1. Sn$_6$GeO$_8$ (P6$_3$mc), neutral vacancy on the oxygen sublattice (site 1 of 4), 30 atoms per supercell, pure elements as reference: PBEsol defect formation enthalpy ΔH$_f$ 3.69 eV
2. AgAuSn (F-43m): SevenNet-l3i5 (machine-learned potential) Hill shear modulus 1.85 GPa, modulus of elasticity (Hill average) 5.49 GPa, elastic tensor component C$_{11}$ 66.74 GPa, elastic tensor component C$_{12}$ 65.17 GPa, elastic tensor component C$_{44}$ 3.23 GPa, Poisson's ratio ν$_H$ in the Hill approximation 0.486
3. Sr$_2$Ca (I4/mmm), (110) surface, 11.6 Å thick film: HSE12 DOS within ~0.2 eV of E$_F$ 0.986 states/eV per atom
4. PtNi12Sb3 (P4/mmm): HSE12s+SOC DOS within ~0.4 eV of E$_F$ 0.541 states/eV per atom
5. Co$_2$HfSi$_2$ (I4/mmm), iridium on the hafnium site, 11.1% Ir doping: PBEsol DOS within ~0.4 eV of E$_F$ 0.554 states/eV per atom
6. HfZr$_5$N$_3$ (Cmmm): PBEsol DOS within ~0.4 eV of E$_F$ 0.507 states/eV per atom
7. HfZr$_3$P$_4$ (Pm-3m), antimony on the phosphorus site (next to 2 Hf and 4 Zr), 1-in-16 replacement: PBEsol DOS within ~0.4 eV of E$_F$ 0.443 states/eV per atom
8. GaAl$_3$N$_3$P (Amm2), neutral aluminum-on-gallium antisite defect, cell size N$_{atoms}$ = 64: CAM-B3LYP theoretical maximum gap around the Fermi energy 3.194 eV, theoretical energy gap between occupied and unoccupied states 3.194 eV
9. KLiS (P63/mmc), (11-20) surface, 10.4 Å film: r2SCAN+D3(BJ)-ATM CBM depth below vacuum 1.51 eV
10. W$_2$Rh$_3$Zn (P4/mmm), (110) surface, 3.9 Å thick film: HSEsol DOS within ~0.2 eV of E$_F$ 0.859 states/eV per atom
11. MnVB$_6$ (Cm): PBEsol B$_0$ 278 GPa
12. In$_5$GaP$_2$As$_4$ (P3m1), neutral indium-on-phosphorus antisite defect (next to 4 In), 36 atoms per supercell, pure elements as reference: PBEsol (remark: doubtful) defect formation enthalpy ΔH$_f$ 2.23 eV
13. AgCu$_5$ (Cmmm), (010) surface, 10.9 Å thick film: BEEF-vdW DOS within ~0.2 eV of E$_F$ 0.264 states/eV per atom
14. ZnLiNaSe₂ (C2/m, monoclinic): PBEsol volume per atom 21.8 Å^3/atom
15. Ga5PAs3Sb (R3m), (11-20) surface, 6.1 Å film: r2SCAN ionization potential 5.23 eV
16. MnTa$_2$S$_4$Se$_2$ (P3m1): MS-PBEl (remark: not the ground state) DOS within ~0.4 eV of E$_F$ 0.530 states/eV per atom, electron spin polarization in an energy window around E$_F$ 6.32 %, maximum local spin moment 3.192 μB
17. Co$_2$AlSi$_2$ (P-3m1), magnesium on the silicon site, 25% Mg doping: LDA DOS within ~0.4 eV of E$_F$ 0.613 states/eV per atom
18. OsBr$_4$ (osmium tetrabromide) (Cmmm), antimony on the osmium site, 1-in-6 replacement: HSE06 (remark: doubtful: the moment doesn't fit the electron count, so bands are partly filled on this k-mesh) theoretical maximum gap around the Fermi energy 0.409 eV, theoretical energy gap between occupied and unoccupied states 0.000 eV, total spin magnetic moment of the cell 2 μB, maximum local spin moment 1.494 μB
19. Nb$_4$Pt (Fmmm), neutral niobium-on-platinum antisite defect, niobium-rich, 35 atoms/cell: PBEsol defect formation enthalpy ΔH$_f$ -0.13 eV
20. Rh$_3$CuAl$_4$ (Pmmm), neutral aluminum-on-rhodium antisite defect (site 1 of 2), 32 atoms per supercell, pure elements as reference: BEEF-vdW defect formation enthalpy ΔH$_f$ 2.41 eV
21. SrS6 (C2/c): HSE06 theoretical energy band gap 3.08 eV
22. LaZnAl (C2/m), neutral zinc-on-aluminum antisite defect, 24 atoms per supercell, pure elements as reference: HSE06 (remark: doubtful: it includes the strain energy of another functional's geometry) defect formation enthalpy ΔH$_f$ 0.25 eV
23. Mg2Zn3S2Te3 (R3m): SevenNet-l3i5 (machine-learned potential) (remark: without LO-TO splitting) ω$_{max}$(Γ) 293 cm⁻¹
24. Rb3AuI2 (I4/mmm): r2SCAN+D4 electron effective mass 0.60 m_e